First-principles data

1. orthorhombic dilanthanum tritelluride (La2Te3) (Fddd, #70): hybrid DFT (HSE06) V/N 41.6 A^3/atom
2. monoclinic ordered MoSe0.5Te1.5 (P2/m, #10): r2SCAN+rVV10 V/N 24.4 A^3/atom